Computed values

Ti2Si (No. 140) was studied in GGA-PBEsol, where its net spin moment equals 0.00 Bohr magnetons per atom.
GeSe2 (P21/c) was studied in r²SCAN+D4, where its shear elastic modulus equals 8 GPa and its tensile modulus equals 19 GPa. In the lab, GeSe2 (amorphous) shows a shear modulus of 11 GPa and a Young's modulus of 27.5 GPa.
Within r²SCAN, Pd4HgZn2Bi (No. 139) is found to have a V/N of 16.7 Å³ per atom.
A He interstitial defect (He_i) in BaLaAlO4 (No. 19) was studied in r²SCAN, where its binding energy of a single interstitial He atom equals -1.13 eV, its relaxation volume Ω_rel of an interstitial helium atom equals 5.9 Å^3 and its change in the cell's net magnetic moment due to a single helium interstitial equals 0.00 μ_B.
YNb2C3 (No. 12) was studied in r²SCAN, where its compression modulus equals 239 GPa.
Within r²SCAN+rVV10, BN (No. 156) is found to have a net spin moment of 0.00 Bohr magnetons per atom.
A (01-12)-oriented surface of Ag16AuTa15O48 (No. 148) was studied in r²SCAN (remark: may be polar), where its surface formation energy equals 1.07 J m-2.
Within r²SCAN, ordered Zr0.5Ti0.5Rh3 (No. 194) is found to have a formation energy of -0.66 eV per atom.